LAK on r²SCAN geometries run on low-density amorphous InGaZnO₄ (5.24 g/cm³), O atom (bonded to 2 Ga and 1 Zn; 3.67 Å from the defect) at interstitial H (charge +1; as a hydroxyl; nearest metals In at 2.6 Å, Zn at 2.6 Å, Ga at 2.7 Å, In at 2.8 Å and Zn at 2.8 Å) (remark: such values missed their lab check; a learned potential made the glass) finished: ¹⁷O C_Q = -2.44 MHz
DD-PBE0 on HSE06 geometries run on m-hafnium dioxide, As(Hf) defect, charge 0, spin 1/2, about C1 symmetry, nucleus: O with 3 Hf at 2.09 to 2.20 Å and 1 As at 2.40 Å, 2.4 Å from the atom with the most spin (remark: this charge is never the stable one) finished: ¹⁷O isotropic hyperfine coupling constant = -26.8 MHz, electron–nuclear dipolar coupling constant T for ¹⁷O (A∥ = A_iso + 2T) = -9.79 MHz, quadrupolar coupling constant χ of oxygen-17 = -1.90 MHz, spin density integrated over the atom's Voronoi cell = 0.064 electrons
r²SCAN molecular dynamics run on Si₃N₄ (amorphous, with F and NH, rearranged), one impact of a neutral 25 eV Ar atom, incident along the normal, on a line that passes 0.33 Å from H 1.0 Å below the top and 0.78 Å from N 1.8 Å below the top, slab at 0 K, depths below the host's highest atom, negative above it (remark: the total energy wasn't well conserved; one trajectory, not a mean; a learned potential made the glass) finished: net potential-energy increase ΔE_p after 311.9 fs = 6.73 eV
CCSD(T)//ωB97X-D3(BJ) run on the gas-phase dissociative ionization e⁻ + AlH(nBu) → Al(nBu)⁺ + H + 2 e⁻ (remark: not checked against measurements) finished: E_th (thermochemical, 0 K) = 9.29 eV
r²SCAN-D4/SMD//B3LYP-D4 run on aqueous-phase scission of the silicon–nitrogen bond in Si(OH)₃-NHSi(CH₃)₃ (a molecular model for SiCN) by H₃PO₄, 3 further explicit waters, etchant at 1 mol/L, associative path (remark: this method missed its lab check; ωB97M-V's Si-N barriers are far below those from measured etch rates) finished: Gibbs free energy barrier at 25 °C (largest rise from the reactants or any preceding minimum) = 17.2 kJ/mol, log10 of the per-bond transition state theory rate in s⁻¹ at 25 °C in 1 M etchant = 9.8
PBEsol ΔSCF on r²SCAN+rVV10 geometries run on Si(100)-(2×1), with one Cl on each dimer atom, Si atom (in SiH3; bonded to 3 H, and to Si of the surface) of reacted Si2H6 (split into ClH3Si (with Cl from the slab, with no bond to the surface) and SiH3 (on Si)), coverage 0.85 per nm² (remark: not checked against measurements; other products may be lower) finished: ΔBE(Si 2p3/2) vs. Si bonded to 3 H and Si in Si₂H₆(g) = -1.35 eV
a collision-limit estimate on ωB97M(2)//PBE0-D3(BJ) run on gas-phase reaction BMe2(Me-amd) → BMe(Me-amd) + Me, Me-amd: N,N'-dimethylacetamidinato (remark: not checked against measurements) finished: log10 of an upper bound on the high-pressure rate constant in s⁻¹ at 200 °C = -19.1, log10 of an upper bound on the high-pressure rate constant in s⁻¹ at 300 °C = -12.5, log10 of an upper bound on the high-pressure rate constant in s⁻¹ at 400 °C = -7.8
scalar-relativistic ωB97M-V run on neutral Rh atom interacting with a neutral Bi atom in vacuum, lowest electronic state found, head-on collision, by centre-of-mass energy (remark: not checked against measurements; lacks spin-orbit coupling, which matters here) finished: internuclear separation at closest approach for E = 1 eV = 2.006 Å, internuclear separation at closest approach for E = 3 eV = 1.911 Å, internuclear separation at closest approach for E = 10 eV = 1.745 Å, internuclear separation at closest approach for E = 30 eV = 1.539 Å, internuclear separation at closest approach for E = 100 eV = 1.270 Å
PBEsol (partly with r²SCAN force constants) + T-matrix and Boltzmann transport run on monoclinic zirconium oxide [P2₁/c, monoclinic], H(O) defect, threefold O site, charge +1, no free-carrier scattering, 1e20 defects/cm³, averaged over directions (remark: the same calculation in r2SCAN missed its lab check on dopants that give free carriers; the defect's scattering is probably a little low; the host's anharmonic force constants fit less well than usual) finished: phonon thermal conductivity at room temperature with defect-induced force-constant changes but no mass difference = 10.1 W/m-K
DFT (r2SCAN) run on oxygen vacancy in a stack of (010)-oriented monoclinic HfO₂ between two Mo(110) electrodes, 1.6 Å from the electrode's outer plane at interface 1, at a site bonded to 2 Hf + 2 Mo, 9.4×10¹³ per cm² (remark: one site in one model) finished: defect-to-electrode electron transfer (Bader charge analysis) = 0.95, shortest distance across the vacancy, Mo-Mo = 2.73 Å
ωB97M-V//ωB97X-D3(BJ) run on fragmentation pathway [SeI₂]⁺ → SeI + [I]⁺ (gas phase) (remark: not checked against measurements) finished: E_diss at 0 K = 3.16 eV
rev-vdW-DF2 run on CH₃C(CH₃)(O)NC(CH₃)N* → CH₃C(CH₃)NC(CH₃)N* + O* on Cu(111) finished: length of the breaking C-O bond in the transition state = 2.05 Å, imaginary frequency of the transition state (magnitude, rigid slab) = 291 cm-1, Q_ads^TS (Bader, net) = -1.46 e, zero-point energy contribution to the forward activation barrier = -0.04 eV
DFT (PBEsol) run on Ba-doped monoclinic Hf₀.₅Zr₀.₅O₂ (P21/c) with Ba on 3.12% of cation sites and charge-compensating vacancies on 1.56% of O sites, clamped to the polar phase's (111) plane at +2% biaxial strain, in its own lowest orientation, one quasi-random Zr16Hf15BaO63 cell (remark: not checked against measurements) finished: theoretical band gap (counting any defect levels) = 3.8 eV
B2GP-PLYP-D3(BJ)//ωB97X-D3(BJ) run on gas-phase dissociative electron attachment e⁻ + Nb(NtBu)Cl → Nb(NtBu)⁻ + Cl (remark: not checked against measurements; spin-contaminated) finished: E_th (thermochemical, 0 K) = 4.04 eV
DFT (PBEsol) run on perovskite-phase CaTiO₃ with Y occupying 1 of the Ca sites and Al occupying 1 of the Ti sites in 8 formula units, one quasi-random cell, stress-free (remark: not checked against measurements) finished: total energy relative to the perovskite end members (0.875 CaTiO₃ + 0.125 YAlO₃) = 20.0 meV per formula unit
DFT (r2SCAN) run on molybdenum [Im-3m, cubic], substitutional Ru on the Mo site at the maximum of the generalized stacking fault energy (GSFE) curve for 1/2[1-11] slip on the (110) plane finished: Bader charge on Ru at the site closest to the fault plane = -0.84 e, d_NN(Ru), site closest to fault plane = 2.636 Å, net atomic charge of Ru from Bader analysis, far from the fault = -0.86 e, nearest-neighbor distance of Ru far from the fault = 2.743 Å, relaxation volume Ω_rel in the bulk-like region distant from the fault = -1.9 Å³
HSE06 (relaxed in HSE06) run on interstitial F in amorphous In-Ga oxide (In:Ga = 1:5), at a site where it rests at charge -1 as a fluoride ion, with F bonded to Ga at 2.03 Å, Ga at 2.09 Å, Fermi level at the conduction band minimum, against ½F2 (remark: a learned potential made the glass; not checked against measurements; one site in one model) finished: energy required to form the defect in charge state -1 = -3.20 eV
RPBE run on nickel monoaluminide [Pm-3m, cubic], in tension along [211], other stresses relaxed finished: Cauchy stress at 15% tensile strain = 12.8 GPa, Cauchy stress at 17.5% tensile strain = 13.6 GPa, Cauchy stress at 20% tensile strain = 14.1 GPa, Cauchy stress at 22.5% tensile strain = 13.8 GPa
r²SCAN + T-matrix and Boltzmann transport run on zincblende indium monophosphide, Ru(In) defect, charge +1, no free-carrier scattering (remark: this method missed its lab check on dopants that give free carriers; the defect's scattering is probably a little low) finished: κ_ph (T = 300 K, n_def = 1 × 10¹⁷ cm⁻³) = 64.1 W/m-K, phonon thermal conductivity at room temperature and a defect density of 1 × 10¹⁸ cm⁻³ = 63.2 W/m-K, k_L (300 K, defect conc. 1e19 cm⁻³) = 56.4 W/m-K, 300 K lattice thermal conductivity at a defect density of 1E20 cm-3 = 34.3 W/m-K, phonon thermal conductivity at room temperature and a defect density of 1 × 10²¹ cm⁻³ = 16.0 W/m-K
RPBE ΔSCF on r²SCAN+rVV10 geometries run on pristine RuAl(110), surface Ru atom (bonded to H, 6 Al and 4 Ru, and to C of the adsorbate; 0.1 Å above the adsorbate-free surface's top heavy atom; one of 2 alike) beside intact adsorbed Sn(NMe2)4, coverage 1.00 per nm² (remark: its lab check passed, but had no case like this; partly dissociated, with a bond stretched by over 18%; its calibration, in a metal, may not carry over; at best metastable, as a reacted form is lower) finished: Ru 3d5/2 binding energy (referenced to the Fermi level, calibrated to one measured line) = 278.75 eV
r²SCAN+rVV10 run on columnar-ordered La-substituted wurtzite AlN (La on 16.7% of cation sites, filled columns parallel to the c axis), stress-free, Al40La8N48 cell finished: unit-cell volume per cation site = 23.62 Å³, lattice parameter ratio c/a = 1.600, average internal parameter u = 0.3830
transition-state theory on r²SCAN+rVV10 run on hydrogenated amorphous silicon, with 10% H (modelled as H12Si108), reaction Si-Si + NH3 → Si-NH2 + H-Si of one molecule with one Si-Si bond, at one 2.48 Å bond picked for a low transition state, with the attacked Si bonded to 1 H and 3 Si, and the leaving Si to 4 Si at angles of 101°, 118° and 126° to the bond (remark: not checked against measurements; a learned potential made the glass; other bonds change too; some cells of the glass have a lower form; the highest of 2 saddles; rough, as the saddle's unstable mode wasn't resolved; no tunnelling or back reaction) finished: log10 of the reaction rate per bond in s⁻¹ at 400 °C, in equilibrium with the gas at 1 bar = 1.5, log10 of the reaction rate per bond in s⁻¹ at 900 °C, in equilibrium with the gas at 1 bar = 3.5
ωB97M-V with measured sublimation enthalpies and rev-vdW-DF2's formation energy of the solid run on the reaction Ni(dmap)2(g) + 2/3 Si3H8(g) → NiSi2(s) + 2 CH3N(CH3)CH2C(CH3)O(g) + 11/3 H2(g), dmap: 1-dimethylamino-2-propoxide (remark: this method missed its lab check) finished: ΔH(298 K) of reaction = -0.90 eV
PBE0-D3(BJ) run on gaseous Ti(iPr)(NMe2)3 finished: dipole moment = 1.36 D, E_HOMO = -5.88 eV, theoretical E_LUMO − E_HOMO = 5.43 eV, zero point energy = 885.5 kJ/mol, absolute entropy at 298 K (standard state) = 610 J/(mol K), harmonic vibrational frequency of the most intense IR band = 2972 cm-1
PBEsol on rescaled r²SCAN geometries run on rhodium monosilicide [P2₁3, cubic], isolated [100] nanowire with a diameter of 0.59 nm, made, 10 atoms per repeat, as Rh5Si5, 300 K, current along the wire (remark: not checked against measurements; partly reconstructed from the ideal cut) finished: conductance in the ballistic limit = 1.00 G₀, ballistic conductance normalised to cross-sectional area = 0.284 ×10¹⁵ S/m², ratio of ballistic conductance per cross-sectional area to that of the bulk = 2.89, σ/σ_bulk (same constant τ) = 6.10
transition-state theory on optB88-vdW//r²SCAN+rVV10 run on pristine TiN(100), reaction MoCl5 → MoCl4* + Cl* at a full inhibitor layer of pivalic acid (bound by tBuCOOH → C5H9O2* + ½ H2; 3.9 per nm²), less one molecule per cell,, 1.78 nm² cell, gas at 10 Pa (remark: not checked against measurements; a product has no bond to the surface, and might desorb; each molecule is taken to wait as the bound ion; the adsorbed precursor is ionized, so this holds only at about one per cell; the product can fall back, so it assumes a further step that takes 1 s; with estimated vibrations) finished: common logarithm of the net per-site reaction rate in s⁻¹ at 250 °C, competition from other reactions ignored = 2.0, common logarithm of the net per-site reaction rate in s⁻¹ at 400 °C, competition from other reactions ignored = -1.1, common logarithm of the net per-site reaction rate in s⁻¹ at 550 °C, competition from other reactions ignored = -3.6
LAK + Landauer transport run on P impurity in a Σ7 [-111](321) symmetric tilt boundary of FCC Rh, interstitial, 1.23 solute atoms per nm² (remark: the same calculation in r2SCAN missed its lab check on pure metals' clean boundaries; may not be converged) finished: solute contribution to the specific grain boundary resistance = -0.016 fΩ m², area-normalized resistance = 0.479 fΩ m², mean electron reflection probability = 52.7 %, area-normalised Landauer conductance, G/A = 1.101 ×10¹⁵ S/m²
DFT (r2SCAN) run on zincblende gallium monoarsenide [F-43m, cubic], Ru(Ga) defect, charge +1, atom: As with 1 Ru at 2.37 Å and 3 Ga at 2.50 Å, 2.4 Å from the defect finished: ground-state Bader charge of As = -0.46 e, Bader charge difference Δq of As (defective minus pristine crystal) = 0.21 e
ωB97M-V//ωB97X-D3(BJ) run on the gas-phase dissociative electron attachment e⁻ + Rh(O)H → RhO + H⁻ (remark: not checked against measurements) finished: E_th (thermochemical, 0 K) = 1.69 eV
r²SCAN with HSE06 band edges run on CuAu-I AlGaAs₂, Mo(Al) defect, an ordered alloy, with the pure elements as reservoirs (remark: not checked against measurements) finished: formation energy (E_F = E_g/2) = 2.99 eV, defect charge state q (E_F at midgap) = 1 e
ωB97M-V/C-PCM//B3LYP-D4 run on the aqueous oxidation of the Ge-Ge bond of Ge(GeH3)F2-GeH3 (a cluster model of germanium) by peracetic acid, 3 further explicit waters, etchant at 1 mol/L, an alternative to the lowest path found, one-step oxidation (remark: this method missed its lab check; ωB97M-V's barriers for Ge and SiGe are far above those from measured etch rates) finished: Gibbs free energy barrier at 25 °C (largest rise from the reactants or any preceding minimum) = 123.5 kJ/mol
HSE06-D3//r²SCAN+rVV10 run on EtSH adsorbed on amorphous SiO2 with 2.1 OSiMe3 and 2.1 OH per nm², coverage 0.69 per nm², intact (remark: not checked against measurements; distant slab atoms move, so it may depend on the cell's size; one small patch, and a learned potential made the glass; the surface is metastable, as it has a lower form) finished: adsorption energy (negative if bound) = -0.53 eV